Relaxed structures from a DFT study of Ni substituting for Al at the (211) twin boundary in θ-CuAl2

They can include metastable forms and reference structures, such as a clean host or a free molecule. Learned potentials proposed many of the starting structures, and made any amorphous part.

A slab (Al95Cu48Ni), relaxed in r2SCAN with the first 24 atoms held:
144
Lattice="6.8402 -4.8015 0 1.689 9.603 0 0 0 39.64" pbc="T T F"
Cu 1.571 2.317 17.955
Cu 2.416 7.118 17.955
Al 5.417 0.649 18.338
Al 6.262 5.45 18.338
Al 0.703 0.057 18.611
Al 1.547 4.858 18.611
Al 2.96 -1.743 18.666
Al 3.805 3.059 18.666
Al 6.166 -2.003 18.966
Al 7.01 2.799 18.966
Cu 3.075 0.682 19.226
Cu 3.92 5.484 19.226
Cu 1.445 2.041 20.403
Cu 2.289 6.843 20.403
Al 4.431 -0.789 20.708
Al 5.276 4.013 20.708
Al 5.963 -3.666 20.989
Al 6.808 1.135 20.989
Al 1.511 -0.405 21.178
Al 2.356 4.396 21.178
Al 3.778 1.839 21.382
Al 4.623 6.64 21.382
Cu 6.763 -1.296 21.505
Cu 7.607 3.505 21.505
Cu 6.273 -1.974 6.479
Cu 7.117 2.827 6.478
Al 3.36 1.128 6.885
Al 4.205 5.929 6.884
Al 6.204 0.476 6.982
Al 7.049 5.277 6.983
Al 1.707 3.534 7.054
Al 2.552 8.336 7.053
Al 4.052 -1.524 7.245
Al 4.897 3.277 7.245
Cu 0.912 1.219 7.473
Cu 1.757 6.021 7.472
Cu 2.39 -0.258 8.721
Cu 3.235 4.543 8.72
Al 6.267 -2.082 8.969
Al 7.111 2.719 8.968
Al 4.766 0.568 9.301
Al 5.609 5.37 9.3
Al 2.396 2.203 9.425
Al 3.241 7.003 9.424
Al 0.069 0.074 9.654
Al 0.914 4.876 9.654
Cu 3.916 -1.747 9.847
Cu 4.761 3.055 9.847
Cu 5.396 -3.219 11.071
Cu 6.241 1.583 11.071
Al 2.409 -0.238 11.269
Al 3.253 4.564 11.268
Al 0.892 2.425 11.59
Al 1.737 7.227 11.59
Al 5.387 -0.747 11.685
Al 6.231 4.055 11.685
Al 3.903 1.904 11.992
Al 4.747 6.705 11.992
Cu 0.053 0.095 12.217
Cu 0.898 4.896 12.217
Cu 2.397 3.426 13.383
Cu 3.241 8.228 13.382
Al 5.398 -3.162 13.615
Al 6.243 1.64 13.615
Al 3.895 -0.515 13.931
Al 4.74 4.286 13.931
Al 1.565 1.103 13.999
Al 2.409 5.904 14
Al 6.887 -1.027 14.345
Al 7.732 3.774 14.344
Cu 3.903 1.956 14.552
Cu 4.747 6.757 14.552
Cu 5.386 0.509 15.748
Cu 6.231 5.311 15.749
Al 2.401 3.473 15.912
Al 3.245 8.275 15.912
Al 6.879 -3.412 16.192
Al 7.723 1.389 16.192
Al 4.513 -1.815 16.405
Al 5.358 2.986 16.405
Al 3.059 0.78 16.674
Al 3.903 5.583 16.673
Cu 6.894 -0.93 16.895
Cu 7.739 3.871 16.894
Cu 5.306 0.257 22.737
Cu 6.149 5.058 22.737
Al 1.434 2.011 22.948
Al 2.281 6.814 22.947
Al 5.286 -2.23 23.382
Al 2.981 -0.614 23.356
Al 6.13 2.572 23.383
Al 3.824 4.19 23.363
Al 7.613 -0.126 23.692
Al 8.458 4.669 23.693
Cu 3.783 1.713 23.925
Cu 4.627 6.518 23.924
Cu 2.271 3.172 25.089
Cu 3.116 7.972 25.092
Al 5.277 0.173 25.292
Al 6.128 4.982 25.289
Al 6.772 -2.482 25.604
Al 7.618 2.325 25.616
Al 2.276 0.706 25.727
Al 3.128 5.507 25.739
Al 3.777 -1.953 26.041
Al 4.631 2.857 26.03
Cu 7.618 -0.147 26.242
Cu 8.465 4.651 26.245
Cu 5.277 -3.49 27.419
Cu 6.123 1.324 27.422
Al 2.276 3.129 27.651
Al 3.119 7.936 27.663
Al 3.769 0.452 27.928
Al 6.067 -1.154 27.98
Al 6.946 3.658 28.044
Al 4.603 5.265 27.965
Al 0.787 0.982 28.392
Al 1.629 5.792 28.374
Cu 3.773 -2.02 28.595
Cu 4.623 2.817 28.57
Cu 2.274 -0.536 29.823
Cu 3.09 4.235 29.839
Al 5.37 -3.494 30.001
Al 6.133 1.346 29.998
Al 0.683 3.445 30.137
Al 1.58 8.276 30.221
Al 3.185 1.722 30.252
Al 3.945 6.61 30.304
Al 4.653 -0.872 30.68
Al 5.429 4.012 30.738
Cu 1.58 5.76 30.918
Cu 0.859 1.067 30.994
Cu 6.222 -2.324 32.237
Cu 6.984 2.498 32.161
Ni 3.669 5.207 32.168
Al 2.328 3.194 32.326
Al 2.422 -0.189 32.432
Al 6.895 0.033 32.61
Al 4.652 1.669 32.613
Al 7.839 4.766 32.645
Al 5.526 6.538 32.761
Al 2.559 7.178 32.786
Cu 4.637 -0.737 33.156
Cu 5.46 4.045 33.199

A slab (Al95Cu48Ni), relaxed in r2SCAN with the first 24 atoms held:
144
Lattice="6.8402 -4.8015 0 1.689 9.603 0 0 0 39.64" pbc="T T F"
Cu 1.571 2.317 17.955
Cu 2.416 7.118 17.955
Al 5.417 0.649 18.338
Al 6.262 5.45 18.338
Al 0.703 0.057 18.611
Al 1.547 4.858 18.611
Al 2.96 -1.743 18.666
Al 3.805 3.059 18.666
Al 6.166 -2.003 18.966
Al 7.01 2.799 18.966
Cu 3.075 0.682 19.226
Cu 3.92 5.484 19.226
Cu 1.445 2.041 20.403
Cu 2.289 6.843 20.403
Al 4.431 -0.789 20.708
Al 5.276 4.013 20.708
Al 5.963 -3.666 20.989
Al 6.808 1.135 20.989
Al 1.511 -0.405 21.178
Al 2.356 4.396 21.178
Al 3.778 1.839 21.382
Al 4.623 6.64 21.382
Cu 6.763 -1.296 21.505
Cu 7.607 3.505 21.505
Cu 6.271 -1.975 6.477
Cu 7.115 2.826 6.477
Al 3.358 1.125 6.88
Al 4.204 5.928 6.885
Al 6.202 0.475 6.978
Al 7.047 5.275 6.983
Al 1.706 3.532 7.051
Al 2.55 8.334 7.052
Al 4.051 -1.525 7.244
Al 4.894 3.274 7.245
Cu 0.911 1.218 7.471
Cu 1.755 6.019 7.47
Cu 2.389 -0.259 8.719
Cu 3.233 4.542 8.719
Al 6.266 -2.083 8.967
Al 7.11 2.718 8.967
Al 4.765 0.567 9.298
Al 5.608 5.369 9.3
Al 2.395 2.201 9.422
Al 3.24 7.003 9.422
Al 0.068 0.073 9.653
Al 0.913 4.875 9.653
Cu 3.915 -1.747 9.846
Cu 4.759 3.054 9.847
Cu 5.395 -3.219 11.07
Cu 6.24 1.582 11.07
Al 2.408 -0.239 11.267
Al 3.252 4.563 11.268
Al 0.891 2.425 11.589
Al 1.736 7.226 11.588
Al 5.386 -0.747 11.684
Al 6.231 4.054 11.684
Al 3.902 1.903 11.992
Al 4.747 6.705 11.992
Cu 0.053 0.094 12.216
Cu 0.897 4.896 12.217
Cu 2.396 3.426 13.382
Cu 3.24 8.226 13.381
Al 5.398 -3.162 13.614
Al 6.242 1.64 13.615
Al 3.895 -0.516 13.931
Al 4.739 4.286 13.93
Al 1.564 1.102 13.999
Al 2.408 5.904 13.999
Al 6.887 -1.028 14.344
Al 7.732 3.774 14.345
Cu 3.902 1.955 14.551
Cu 4.747 6.758 14.553
Cu 5.386 0.509 15.749
Cu 6.231 5.31 15.746
Al 2.401 3.473 15.912
Al 3.245 8.275 15.911
Al 6.879 -3.413 16.192
Al 7.722 1.389 16.193
Al 4.512 -1.815 16.406
Al 5.357 2.986 16.404
Al 3.058 0.782 16.672
Al 3.904 5.583 16.673
Cu 6.894 -0.931 16.894
Cu 7.738 3.871 16.896
Cu 5.308 0.256 22.735
Cu 6.149 5.057 22.739
Al 1.439 2.012 22.949
Al 2.277 6.809 22.949
Al 5.285 -2.228 23.384
Al 2.983 -0.613 23.358
Al 6.125 2.573 23.381
Al 3.819 4.184 23.362
Al 7.616 -0.14 23.7
Al 8.456 4.675 23.689
Cu 3.779 1.715 23.914
Cu 4.625 6.512 23.922
Cu 2.275 3.155 25.114
Cu 3.106 7.977 25.069
Al 5.27 0.176 25.287
Al 6.125 4.98 25.291
Al 6.773 -2.48 25.613
Al 7.62 2.32 25.607
Al 3.111 5.512 25.728
Al 2.32 0.682 25.75
Al 3.776 -1.941 26.021
Al 4.625 2.86 26.026
Cu 7.614 -0.164 26.249
Cu 8.471 4.663 26.245
Cu 5.279 -3.475 27.414
Cu 6.096 1.328 27.382
Al 3.104 7.931 27.629
Al 2.304 3.131 27.688
Al 6.04 -1.123 27.998
Al 6.918 3.649 27.998
Al 4.605 5.284 27.962
Al 3.728 0.532 28.056
Al 1.629 5.794 28.338
Al 0.781 0.974 28.404
Cu 3.738 -1.996 28.543
Cu 4.614 2.832 28.581
Cu 2.227 -0.567 29.791
Cu 3.134 4.304 29.823
Al 6.146 1.304 29.893
Ni 2.68 1.88 29.902
Al 5.253 -3.469 29.97
Al 0.74 3.428 30.105
Al 1.555 8.228 30.167
Al 3.972 6.604 30.335
Al 4.615 -0.818 30.595
Al 5.478 3.981 30.62
Cu 0.665 0.921 30.921
Cu 1.588 5.804 30.884
Al 4.442 1.719 32.138
Cu 6.896 2.444 32.111
Cu 6.112 -2.321 32.152
Al 2.396 -0.221 32.292
Al 1.844 2.488 32.381
Al 3.274 4.697 32.418
Al 6.895 -0.013 32.524
Al 7.712 4.772 32.571
Al 5.413 6.565 32.682
Al 2.503 7.264 32.732
Cu 4.602 -0.66 33.056
Cu 5.45 4.069 33.097
